Calculated properties

| compound | symmetry | theory | remark | result |
|---|---|---|---|---|
| Ni2Pd5 | No. 139 | r²SCAN | - | G-modulus 64 GPa; Young's modulus E 172 GPa |
| CoNiCu2 | P-6m2 | r²SCAN | the magnetic order is undecided | magnetic moment 0.53 Bohr magnetons per atom |
| Be3AlTi4N7 | No. 156 | r²SCAN with the coupling to phonons | - | electronic heat capacity coefficient γel (r2SCAN functional) 13.14 mJ/(mol K²) |
| Pb3MgS4 | No. 217 | r²SCAN | - | G-modulus 32 GPa; Young's modulus E 81 GPa |